- rhombohedral ZrHf₃Se₈ (space group R3̄m): r²SCAN+D3(BJ) (remark: doubtful: two programs disagree under rev-vdW-DF2) theoretical band gap E_g 0.65 eV
- rhombohedral BiInNa₂I₆ (space group R3), under biaxial strain of -1% in the (0001) plane: HSE06 theoretical band gap E_g 2.21 eV
- trigonal S (space group P3₂21), P = 1 GPa: GW (G0W0 from PBE) theoretical band gap E_g 3.36 eV; vs lab value: S (native sulfur, Fddd) at ambient pressure: band gap = 2.6 eV (approximate)
- Ba3TiAl2O9 (space group P-3m1): optB88-vdW theoretical band gap E_g 0.00 eV
- orthorhombic Al₂YLaO₆ (space group Imm2), P = 12 GPa: HSE06@PBE theoretical band gap E_g 5.97 eV
- TaW7 (space group C2/m), +1.6% uniaxial strain along [100], other dimensions held: HSE06 theoretical band gap E_g 0.00 eV
- CdRhSi2 (space group P4/nmm), on the lattice of ZnRhSi2: PBEsol theoretical band gap E_g 0.00 eV
- trigonal Cu₅MgS₅Se (space group P3m1): r²SCAN+D4 theoretical band gap E_g 0.00 eV
- orthorhombic AtIBr₂ (space group Cmc2₁): r²SCAN+D4 theoretical band gap E_g 1.22 eV
- C4H11NO2Se (space group Pmn21): r²SCAN+rVV10 theoretical band gap E_g 4.70 eV
- Sn3S4Te2 (space group P3m1), on the lattice of Zr3S4Te2: HSE06+D3(BJ) theoretical band gap E_g 0.00 eV
- monoclinic C₂₈H₃₂CdO₉ (space group C2), P = 1.5 GPa: mBEEF theoretical band gap E_g 3.06 eV